DFT results

Crystal; Space group; System; Method; Remark; Result
silver vanadium titanium sulfide Ag₂V₂TiS₆; C2/m; (110) face, 9.5 Å thick layer; PET-MAD-S 1.6 (machine-learned potential); doubtful: the cell, or its vacuum, may be too small for this result; surface energy per unit area 0.4 J/m²
Sc₅GeTe₅ (100); C2/m; 18.1 Å thick layer; DFT-HSE06; -; workfunction 3.8 eV
La5Ag4; C2/m; (010) surface, 4.0 Å film; DFT-r2SCAN; -; density of states within about 0.2 eV of the Fermi energy 1.371 states/eV per atom
IrRh7; Fm-3m; neutral Ir vacancy, 32-atom cell, Rh-rich; MACE-MPA-0 (machine-learned potential); -; defect formation enthalpy ΔHf 1.8 eV
ordered Mg₀.₅Zn₀.₅Te; Pnma; -; DFT-HSE06; -; formation energy -0.7 eV atom⁻¹
zirconium arsenide Zr₇As₄; P-1; Pb-on-As substitution (site 4 of 4), 1/16 substitution; DFT (LDA); -; density of states within about 0.4 eV of the Fermi energy 0.735 states/eV per atom
lanthanum gold bromide La₄AuBr₅; C2/m; -; DFT-HSE06; doubtful: it includes the strain energy of another functional's geometry; formation energy -1.7 eV atom⁻¹
vanadium tungsten germanide V₆WGe; Pm-3; Mn-on-W substitution, 1/4 substitution; DFT-PBEsol; -; density of states within about 0.4 eV of the Fermi energy 0.918 states/eV per atom
titanium iridium oxide Ti₂IrO₅; C2/m; -; DFT-PBEsol; doubtful; softest optical mode frequency at q = 0 (negative if unstable) -71.46 cm⁻¹
intermetallic Ca₆ZnAl; C2/m; neutral Ca monovacancy (13-fold site), 32-atom supercell; DFT-r2SCAN; -; density of states within about 0.4 eV of the Fermi energy 0.817 states/eV per atom
Pb₄SnS₄Se; C2/m; neutral antisite Sn on the Pb sublattice (next to 6 S), 30-atom supercell; DFT-PBEsol; -; calculated energy of the lowest unoccupied state relative to the highest occupied state 0.082 eV
francium sodium silver sulfide Fr₄NaAg₃S₄; C2/m; -; PET-MAD-S 1.6+D3(BJ) (machine-learned potential); -; bulk modulus B0 15 GPa
intermetallic TaIr₃ (0001); R-3m; 4.5 Å thick layer; HSE12s; -; calculated bandgap energy 0.0 eV
Heusler TaCo₂Al; -; Sr-on-Ta substitution, 1/8 substitution; DFT-PBEsol; -; energy of substitution 3.1 eV
cesium calcium iodide Cs₂CaI₄; I4/mmm; -; DFT-HSE06; -; calculated minimum vertical band gap 4.915 eV
Sn₃Ge₇Si₂; C2; neutral antisite Ge on the Si sublattice, relative to the pure elements, supercell of 36 atoms; DFT-r2SCAN; -; defect formation enthalpy ΔHf -0.1 eV
hafnium vanadium boride HfV₂B₆; P-31m; C-on-B substitution, 1/18 substitution; MACE-MPA-0 (machine-learned potential); -; energy of substitution 1.4 eV
8H-zinc sulphide; -; Re-on-Zn substitution (site 2 of 4), 1/24 substitution; DFT-r2SCAN; -; "a-axis length 3.803 Å; c-axis lattice parameter 25.00 Å; average distance from the dopant site to its 4 nearest neighbors 2.318 Å; atomic volume change ΔΩ/Ω0 0.038 %"
AuSn3Sb2; I4/mmm; In substituting for Sn (next to 4 Au and 2 Sb), 1 in 15; DFT-r2SCAN; -; "a-axis length 4.235 Å; c-axis lattice parameter 17.97 Å; average distance from the dopant site to its 6 nearest neighbors 3.048 Å; atomic volume change ΔΩ/Ω0 -0.045 %"
hafnium gallium carbide Hf₂GaC; R-3m; (11-20) face, 4.9 Å thick layer; rev-vdW-DF2; -; density of states within about 0.2 eV of the Fermi energy 0.712 states/eV per atom
ordered Cd₀.₇₅Zn₀.₂₅S₀.₅Te₀.₅ (11-20); P3m1; 8.5 Å thick layer; N12-SX; -; calculated minimum vertical band gap 2.478 eV
HfSeTe; C2/m; atomically thin sheet, layer number N = 1; rVV10; -; density of states within about 0.2 eV of the Fermi energy 0.145 states/eV per atom
barium vanadium oxide Ba₂VO₄; Fmmm; -; vdW-DF; doubtful: the result may owe much to the strain of another method's geometry; maximum local spin moment 0.889 Bohr magnetons
copper silver niobium oxide Cu₃AgNb₄O₁₂; P1; -; SG4; doubtful: it includes the strain energy of another functional's geometry; CuNbO₃–AgNbO₃ mixing energy (P21/c endmembers as reference) 15.28 meV per atom
intermetallic TiRh₄Al₅; P4/mmm; -; DFT-PBEsol; -; formation energy -0.9 eV atom⁻¹
α-cristobalite germania; P4₁2₁2; In-on-Ge substitution, 1/8 substitution; DFT-HSE06; doubtful: it includes the strain energy of another functional's geometry; energy of substitution 4.0 eV
Sc₄InGeC₂ (11-20); P-6m2; 8.2 Å thick layer; DFT-HSE06; doubtful; density of states within about 0.2 eV of the Fermi energy 0.293 states/eV per atom
L12 CrPt3; Pm-3m; Sb substituting for Cr, 1 in 8; optB86b-vdW; doubtful: it includes the strain energy of another functional's geometry; energy of substitution 0.5 eV
ordered Ba₀.₅Sr₀.₅Mg₂Ti₂O₇; Cm; -; DFT-HSE06; -; SrMg₂Ti₂O₇–BaMg₂Ti₂O₇ mixing energy (Cm endmembers as reference) 1.013 meV per atom
Sn₃PtS₆Te₂; Cm; In-on-Sn substitution (next to 4 S and 2 Te), 1/12 substitution; WC; doubtful: it includes the strain energy of another functional's geometry; energy of substitution 0.0 eV
rubidium silver iodide RbAgI₂; I-4m2; Br-on-I substitution, 1/18 substitution; DFT-HSE06; -; "a-axis length 4.564 Å; c-axis lattice parameter 15.29 Å; average distance from the dopant site to its 2 nearest neighbors 2.772 Å; atomic volume change ΔΩ/Ω0 -0.895 %"
intermetallic MgIr₄ (110); I4/m; 17.2 Å thick layer; DFT-PBEsol; -; surface energy per unit area 3.4 J/m²